Computed values

According to PET-OMAD-S (machine-learned potential), Rb2Li2ZnCdSe4 [C222] has an atomic volume of 24.8 Å³/atom.

At the r2SCAN level, the (100) surface of Cu2FeSnS4 [I-42m] (8.1 Å film) (remark: not the ground state) shows a net magnetic moment μ of 0.58 μ_B/atom.

At the WC level, AgAl₃In₂Se₈ (silver aluminum indium selenide) [P4̄] shows a formation energy from the elements of -0.65 eV per atom.

According to PBEsol, the (100) facet of Ti₃Se (titanium selenide) [I4̄] (10.1 Å thick) has a work function φ of 3.40 eV.

At the HSEsol level, a neutral Sr interstitial in Sr3RhN3 [P63/m] (28-atom cell) shows a density of states N(E) averaged over approximately E_F ± 0.4 eV of 0.244 states/eV per atom.

According to rVV10, MoWSSe₃ [Pmc2₁] has an atomic volume of 20.7 Å³/atom.

At the PBEsol level, Yb₃Pd₄ intermetallic [R3̄] (remark: doubtful) shows a density of states N(E) averaged over approximately E_F ± 0.4 eV of 6.852 states/eV per atom.

At the PBEsol level, a Br-for-O substitution (site 4 of 4) in TiVO₄ (titanium vanadium oxide) [P2₁/m] (substitution level 1/16) shows a cell parameter a of 5.938 Å, a unit-cell edge length b of 3.750 Å, a length of lattice vector c of 8.618 Å, an average distance from the impurity site to the 2 nearest atoms of 2.519 Å and a relative change in volume per atom of 0.531 %.

At the HSE06 level, a Cs-for-Ba substitution in monoclinic TaBiBa₂O₆ (substitution level 1/6) shows a substitution energy E_sub of 4.10 eV.

At the PBEsol level, the neutral Sb vacancy (site 1 of 2) in Zr₃Pd₄Sb₄ (zirconium palladium antimonide) [I4̄2m] (simulation box of 33 atoms) (remark: doubtful: the moment doesn't fit the electron count, so bands are partly filled on this k-mesh) shows a total spin magnetic moment of the cell of 0.603 μB and a largest single-site spin moment (m_max) of 0.074 μB.

At the HISS+SOC level, the (110) surface of RuNi2Ga3 [P4/mmm] (8.5 Å film) shows a calculated E_gap of 0.00 eV.

At the HSE06 level, the (110) facet of Ta₂NbRu intermetallic [Fm3̄m] (11.3 Å thick) shows a work function φ of 4.54 eV.